Simulation summary

compound; system; functional; remark; Bader charge of the Y atom [e]; total Bader charge of the ligands [e]; outward displacement of the Y atom [Å]; length of the Y atom's shortest bond to the surface [Å]; number of the Y atom's remaining bonds to the surface
bare bixbyite Y2O3(111); top Y atom (originally bonded to 5 O) carrying 3 CH3COO (the surface has 3 H on its O atoms), 1.94 nm² cell; r2SCAN+rVV10; a state may be metastable; 2.22; -2.49; -0.01; 2.12; 3